Crystal & System & Functional & Remark & ¹¹⁵In Fermi contact hyperfine coupling [MHz] & Principal value of A(¹¹⁵In) with the smallest magnitude [MHz] & Intermediate-magnitude principal value of the ¹¹⁵In hyperfine tensor [MHz] & Principal value of A(¹¹⁵In) with the largest magnitude [MHz] \\
\hline
melt-quenched amorphous InGaZnO$_4$ (quench rate 270 K/ps) & In atom (neighbours O at 2.03, 2.11, 2.14, 2.20 and 2.22 Å; nearest metal In at 3.19 Å; 4.32 Å from the defect) at an O vacancy with one H 3.0 Å away (charge 0; as H on metal; the missing O was bonded to 1 In, 1 Ga and 1 Zn; the metals nearest to the vacant site are Zn at 1.7 Å, In at 2.1 Å, Ga at 2.5 Å, Zn at 3.2 Å and Zn at 3.5 Å) & HSE06 on r2SCAN geometries & not checked against measurements; a learned potential made the glass; this method's Ga and In couplings were 30 to 70% too small in two measured radicals; the isotropic part lacks core polarization; this form is never the stable one in HSE06 & 51.4 & 49.8 & 50.1 & 54.4 \\